{"compound": "a free-standing (110) film of 6 cation layers cut from tetragonal (P42/nmc) ZrO2", "system": "indexed on a 3.6 × 3.6 × 5.2 Å cell, with 1 × (O replaced by NH) on each face per 26 Å² cell", "method": "r2SCAN+rVV10", "remark": "not checked against measurements; it may have no barrier to the lower form; only metastable", "surface energy σ (mean of both faces, relative to the crystal and free NH3 and H2O at 0 K) [J/m^2]": 2.7, "relative energy (references: monoclinic P21/c bulk, free NH3 and free H2O, 0 K) [meV per cation]": 809.8, "formation energy per NH replacing one O of the pristine slab, using NH3 and producing H2O (negative if favorable) [eV]": 0.965, "E − E_min (E_min: lowest energy found for this film) [meV per cation]": 97}
{"compound": "slab model of the orthorhombic Pca21 Hf0.5Zr0.5O2 (011) surface (free-standing, 8 cation layers)", "system": "spontaneous polarization along c, Hf and Zr on alternating atomic planes, 1 × 2 lateral cell, positive face gains and negative face loses 1 O²⁻ per 75 Å²", "method": "PBEsol on r2SCAN+rVV10 geometries", "remark": "not checked against measurements", "surface energy σ (mean of both faces) [J/m^2]": 1.5, "ΔE_tot w.r.t. the bulk P21/c phase [meV per cation]": 506.2, "polymorph energy of the bulk from which the slab was cut, measured from the monoclinic (P21/c) bulk [meV per cation]": 55.2, "vacuum level difference between the polar faces (positive minus negative) [eV]": -0.16}
{"compound": "free-standing (001) slab of tetragonal (P42/nmc) HfO2 with 12 cation layers", "system": "bare slab, Miller indices for a 3.6 × 3.6 × 5.2 Å cell", "method": "PBEsol on r2SCAN+rVV10 geometries", "remark": "not checked against measurements", "surface energy σ (mean of both faces) [J/m^2]": 1.4, "ΔE_tot w.r.t. the bulk P21/c phase [meV per cation]": 325.9, "polymorph energy of the bulk from which the slab was cut, measured from the monoclinic (P21/c) bulk [meV per cation]": 134.8, "absolute vacuum-level difference between the two surfaces [eV]": 0.00}